## Tl2Pd2O7 [Fd-3m]
r2SCAN results
distance to the next valence band: 0.00 eV